Calculations on the Si interstitial (Siᵢ) in cubic boron nitride (charge +2) with r2SCAN yield a distance from Si to N (the nearest N) of 1.68 Å, a stretching force constant between Si and N (the nearest N) of 24.3 eV/Å², a distance from Si to N (the 2nd to 3rd nearest N) of 1.69 Å, a stretching force constant between Si and N (the 2nd to 3rd nearest N) of 22.7 eV/Å², a distance from Si to N (the 4th nearest N) of 1.73 Å and a stretching force constant between Si and N (the 4th nearest N) of 18.1 eV/Å².